DFT results

Pt₄Rh₂NiAl₇ (C2/m) by PET-OMat-S (machine-learned potential) → polycrystalline shear modulus in the Voigt-Reuss-Hill approximation 40.96 GPa, Young's modulus (Voigt–Reuss–Hill average) 113.6 GPa, νH 0.386, longitudinal sound velocity vl (polycrystalline) 4.617 km/s, vt (polycrystal) 1.987 km/s, Debye temperature from elastic constants 276.6 K
BaCaMn4As4 (Pm) by PBEsol → lattice parameter a 6.887 angstrom, cell parameter along the b axis 3.755 angstrom, c-axis length 7.322 angstrom, ρ 6.133 g/cm^3, average nearest-neighbor distance 2.535 angstrom, angle β between the conventional lattice vectors a and c 94.92 deg
Rb₃CoH₆ (Fm-3m) by LDA → compression modulus 33 GPa
C₇H₄BrNO (P2₁) by r2SCAN+D3(BJ) (remark: doubtful) → electron effective mass 6.13 m0